DFT results

| crystal | theory | remark | result |
|---|---|---|---|
| face-centered cubic Al (111) deposited on cubic Ir (111), fit 2 | r2SCAN+rVV10 | - | separation work 4.72 J/m2; shortest interfacial contact distance 2.40 Å; ΔΦ (Al relative to Ir) -1.51 eV |
| bilayer VF4 | r2SCAN+rVV10 | - | interfacial work of separation 0.246 J/m2; interlayer sliding stiffness 38.2 GPa/nm; interlayer gap between outermost atomic planes 1.41 Å |
| tetragonal MnAl (201) deposited on fcc Cu (111), fit 2 | r2SCAN+rVV10 | - | separation work 2.75 J/m2; shortest interfacial contact distance 2.33 Å; ΔΦ (MnAl relative to Cu) -0.745 eV |
| B3 BeTe (110) deposited on cubic CaO (100) | r2SCAN+rVV10 | - | separation work 0.555 J/m2; shortest interfacial contact distance 1.50 Å; dipole potential step across the interface 2.12 eV |
| β-Mn-type Mo3Al2C (100) deposited on orthorhombic AuSn4 (010) | r2SCAN+rVV10 | - | separation work 2.41 J/m2; shortest interfacial contact distance 2.44 Å; ΔΦ (Mo3Al2C relative to AuSn4) -0.0270 eV |
| orthorhombic FeP2 (101) deposited on B3 BeTe (100) | r2SCAN+rVV10 | - | separation work 1.61 J/m2; shortest interfacial contact distance 2.06 Å; dipole potential step across the interface -0.276 eV |
| Fm-3m PbSe(100) on Fm-3m CoO(100) | r2SCAN+rVV10 | - | separation work 0.879 J/m2; shortest interfacial contact distance 2.75 Å; dipole potential step across the interface -0.250 eV |
| monoclinic HfZrO4 (10-2) [ferroelectric hafnia (210)] deposited on orthorhombic BiTaO4 (010) | r2SCAN+rVV10 | - | separation work 1.42 J/m2; shortest interfacial contact distance 2.05 Å; dipole potential step across the interface 1.34 eV |
| hexagonal TaS2 (0001) deposited on trigonal HfSe2 (0001) | r2SCAN+rVV10 | this method failed a lab check: work of separation | separation work 0.300 J/m2 |
| fcc Co (111) deposited on cubic InSb (110) | r2SCAN+rVV10 | this method failed a lab check: work of separation | separation work 1.84 J/m2 |
| Pm-3m ScF3(100) on Cmcm DyCl3(001) | r2SCAN+rVV10 | - | separation work 0.747 J/m2; shortest interfacial contact distance 2.18 Å; dipole potential step across the interface -0.0655 eV |
| fcc Cu (110) deposited on monoclinic V2O5 (001) | r2SCAN+rVV10 | this method failed a lab check: work of separation | separation work 1.27 J/m2 |